Simulation summary

According to anisotropic Eliashberg theory in PBEsol, SrGaGe (No. 156) has a superconducting temperature by anisotropic Eliashberg theory of 7.7 K.

According to PBEsol, Sc6IrTe2 (No. 189) has a formation energy of -0.9 eV/atom.

According to HSE06, Sr2BiSbO6 (No. 148) has a calculated least direct gap of 4.09 eV.

At the r2SCAN+rVV10 level, Hf2TiSiO8 (No. 119) shows a formation energy of -3.5 eV/atom.

According to r2SCAN, SrV2O6 (No. 12) has an electronic permittivity of 3.74.

At the GW (G0W0@r2SCAN) level, calcite-type ScBO3 shows a calculated band gap of 7.6 eV.

At the r2SCAN level, Li6BeGeSi (No. 187) shows a density of 2.07 g/cm³, an energy above competing phases of 42 meV/atom, a cohesive energy of 2.67 eV/atom and a states at Fermi level of 0.14 per eV per atom.

According to r2SCAN, Ca3AsH3 (No. 221) has a net magnetic moment of 0.0 μB/atom.

According to HSE06, CsYMgTe3 (No. 63) has a calculated band gap of 2.5 eV.

According to r2SCAN+rVV10, Cd(NO3)Br (Pc) has a density of 4.22 g/cm³, an energy above competing phases of 42 meV/atom and a cohesive energy of 3.39 eV/atom.

At the PBE with spin-orbit coupling level, Li2MgIrGe (No. 160) shows a mean spin splitting at the Fermi level in PBE of 261 meV.

According to r2SCAN, NiPt2Cu (No. 123) has a net magnetic moment of 0.3 μB/atom.

At the r2SCAN level, TlBiSe2 (No. 166) shows a net magnetic moment of 0.0 μB/atom.

According to r2SCAN, HgZrTeO6 (No. 149) has a net magnetic moment of 0.0 μB/atom.

According to r2SCAN+rVV10, NdPt3Be2 (No. 191) has a density of 13.62 g/cm³, an energy above competing phases of -53 meV/atom and a states at Fermi level of 0.27 per eV per atom.

According to PBEsol, LiLuRh2 (No. 225) has a density of 10.56 g/cm³ and a states at Fermi level of 0.38 per eV per atom.

According to vdW-DF3-opt2, K2PtH6 (No. 225) has a volume of 14 Å³/atom.

At the rev-vdW-DF2 level, BaBiPo2Te (No. 11) shows a calculated band gap of 0.0 eV.

At the r2SCAN level, baddeleyite-type NbON (P21/c) shows a calculated Kane energy of the transition across the least direct gap of 0.36 eV.

At the r2SCAN+rVV10 level, Sb2Te (No. 164) shows a calculated band gap of 0.0 eV.

According to a calculation of effective masses (r2SCAN on HSE06+D3's structure, without spin-orbit coupling), Zn2SeBr2 (P-4m2) has a mean hole mass of 0.99 mₑ, a density-of-states mass of the electrons of 0.24 mₑ, an electron mass in the lightest direction of 0.23 mₑ, an electron mass in the heaviest direction of 0.30 mₑ, an electrons' distance to the next band at their edge of 1.16 eV and a density-of-states mass of the holes of 3.67 mₑ.

At the r2SCAN+rVV10 level, Ba4N7 (No. 2) shows a net magnetic moment of 0.0 μB/atom.

At the r2SCAN+rVV10 level, Te2Se (No. 5) shows a calculated band gap of 0.5 eV.

At the PBEsol level, ordered PdCd0.5Zn0.5 (No. 123) shows a phonon-limited resistivity at 300 K along the best direction of 3.45 μΩ cm, a ratio of the highest to the lowest resistivity by direction of 1.85, a phonon-limited resistivity at 77 K by Ziman's formula of 0.96 μΩ cm, a rise of the phonon-limited resistivity with temperature at 300 K of 0.35 % per K, a Drude lifetime of the electrons at 300 K of 25.1 fs and a plasma energy in PBEsol of 6.26 eV.

According to PBEsol, Ti3In (No. 223) has a formation energy of -0.2 eV/atom.

At the r2SCAN level, MgHf (No. 129) shows a phonon-limited resistivity at 300 K along the best direction of 13.42 μΩ cm, a ratio of the highest to the lowest resistivity by direction of 2.16, a phonon-limited resistivity at 77 K by Ziman's formula in r2SCAN of 2.79 μΩ cm, a rise of the phonon-limited resistivity with temperature at 300 K in r2SCAN of 0.357 % per K, a Drude lifetime of the electrons at 300 K in r2SCAN of 19.5 fs and a plasma energy in r2SCAN of 3.92 eV.

At the r2SCAN level, CaPtGa2 (No. 63) shows a volume of 19 Å³/atom.

According to r2SCAN, Tl2SeO3 (Cc) has an electron mass in the lightest direction of 0.74 mₑ, an electron mass in the heaviest direction of 1.78 mₑ, a density-of-states mass of the electrons of 2.20 mₑ, an electrons' distance to the next band at their edge of 0.63 eV, an electrons' least distance to the next band, among the states near their edge of 0.30 eV and a hole mass in the lightest direction of 1.28 mₑ.

According to r2SCAN+rVV10, Ba3Ge2N2 (No. 11) has a density of 5.43 g/cm³, an energy above competing phases of -25 meV/atom, a cohesive energy of 4.29 eV/atom and a states at Fermi level of 0.20 per eV per atom.

At the Boltzmann equation in PET-MAD, on a structure that the potential relaxed and DFT didn't level, Li2CaPd2O4 (No. 12) (temperature: 300) shows a mean lattice thermal conductivity at 300 K by the Boltzmann equation in a learned potential of 12.28 W/(m K), a lattice thermal conductivity in its best direction at 300 K by the Boltzmann equation in a learned potential of 23.83 W/(m K), a lattice thermal conductivity in its worst direction at 300 K by the Boltzmann equation in a learned potential of 4.48 W/(m K), a ratio of the best direction's lattice thermal conductivity to the worst's at 300 K by the Boltzmann equation in a learned potential of 5.32, a mean lattice thermal conductivity with one isotope of each element at 300 K by the Boltzmann equation in a learned potential of 12.68 W/(m K) and a mean width of the phonons, as a share of their frequency, at 300 K by the Boltzmann equation in a learned potential of 2.1 %.

At the r2SCAN+D4 level, GaSCl (No. 58) shows a net magnetic moment of 0.0 μB/atom.

According to r2SCAN+rVV10 with independent particles and HSE06's gap, Na4TiS4 (No. 62) has an electronic permittivity by independent particles of 4.24, a Abbe number of 12.4, a spread of the onset of absorption between polarisations of 0.10 eV and an absorption coefficient at 589 nm of 0.00 per μm.